Calculated properties

Compound; Space group; System; Method; Remark; Result
the gas-phase reaction Hf(CH3O)(MeCp)2(CH3) + Si(OH)(NH2)3 → Hf(OSi(NH2)3)(CH3O)(MeCp)(CH3) + MeCpH; -; "second reactant: a molecular model of a silanol on nitride; surface modeled: silicon nitride; MeCpH: 1-methylcyclopentadiene"; ωB97M-V//ωB97X-D3(BJ); not checked against measurements; "enthalpy change from reactants to products at 298 K -19.2 kJ mol⁻¹; molar Gibbs energy change on reaction at 100 °C and a pressure of 1 bar -26.1 kJ mol⁻¹; molar Gibbs energy change on reaction at 200 °C and a pressure of 1 bar -26.7 kJ mol⁻¹; molar Gibbs energy change on reaction at 300 °C and a pressure of 1 bar -27.0 kJ mol⁻¹; molar Gibbs energy change on reaction at 400 °C and a pressure of 1 bar -27.0 kJ mol⁻¹"
monoclinic zirconium oxide; -; missing Zr atom, N↑ − N↓ equivalent to 1 μB at q = -3 and 0 μB at q = -4; DFT (r2SCAN); "one charge is never the lowest (negative U); the carrier changes its orbital on the way; from an extrapolated curve; such barriers missed their lab check, and real ones can be far lower"; Marcus barrier for conduction-band electron capture by the -3 charge state 0.59 eV
amorphous InGaZnO₄ cooled from the melt at 3 K/ps; -; "O atom (bonded to 1 In, 2 Ga and 1 Zn; 2.99 Å from the defect) at an O vacancy holding one H (charge -1; as H on metal; the missing O was bonded to 3 In; nearest metals In at 1.9 Å, In at 1.9 Å, In at 2.0 Å, Zn at 2.9 Å and Ga at 3.5 Å)"; HSE06 on r²SCAN geometries; "such values missed their lab check; a learned potential made the glass; metals trap two of the electrons, and in HSE06 such forms are almost never as stable as charge +1; includes a lasting rearrangement of the glass"; ¹⁷O QCC (C_Q) -2.34 MHz
AlN(10-10), with one NH2 on each top Al and one H on each top N; -; reaction N-H* + BCl3 → N-BCl2* + HCl (first ligand exchange), 0.93 nm² cell; r²SCAN+rVV10; -; Δμ⊥ per cell after the step vs. the surface before it (positive outward, any gas product removed) -0.40 e Å
polar orthorhombic hafnium dioxide; Pca2₁; Sn on the Hf site; hybrid DFT (HSE06); the host's gap may be too narrow; "(0/-2) CTL above the VBM 4.53 eV; (0/-2) CTL below the CBM 1.54 eV"
a-SiC:H with 42 at.% H (modeled as Si₄₀C₄₄H₆₀); -; reaction Si-Si + HF → Si-F + H-Si of one molecule with one Si-Si bond, at one 2.47 Å bond picked for a low transition state, with the attacked Si bonded to 3 C and 1 Si, and the leaving Si to 3 C and 1 Si at angles of 101°, 110° and 119° to the bond, at the transition state; r²SCAN+rVV10; "the glass is a bond-switching model; other bonds change too"; "imaginary frequency (rest of the glass fixed) 869 cm-1; attacked silicon to leaving silicon distance 2.87 Å; Si–F distance (attacked atom to the molecule's F) 2.33 Å; F–H distance (F from the molecule, H the transferred atom) 1.27 Å; distance between the leaving Si and the transferred H 1.76 Å"
LaIr₃Ge₂; P6/mmm; relaxed using the r2SCAN functional; PBEsol + Boltzmann transport with a constant relaxation time; "the same calculation in r2SCAN missed its lab check on Hall coefficients for a constant mean free path; so anisotropic that a polycrystal's value can lie far from the mean"; "ordinary Hall coefficient R0 at 295 K in a weak field parallel to a (negative for electron-like carriers) 1.75 ×10⁻¹⁰ m³/C; ordinary weak-field Hall coefficient at 295 K with the field along the c axis (negative for electron-like carriers) -12.2 ×10⁻¹⁰ m³/C; directional mean of the ordinary Hall coefficient for ωcτ ≪ 1 at 295 K (RH < 0 for electrons) -2.89 ×10⁻¹⁰ m³/C"
tetragonal yttrium dicarbide; I4/mmm; relaxed using the r2SCAN functional; r²SCAN + Boltzmann transport with a constant mean free path; not checked against measurements; "transverse orbital magnetoresistance Δρ/ρ at Bλ = 100 T nm (averaged over three axes) 0.89 %; transverse orbital magnetoresistance Δρ/ρ at Bλ = 1000 T nm (averaged over three axes) 15 %; longitudinal orbital magnetoresistance Δρ/ρ at Bℓ = 100 T nm, averaged over three axes 0.16 %; longitudinal orbital magnetoresistance Δρ/ρ at Bℓ = 1000 T nm, averaged over three axes 3.5 %"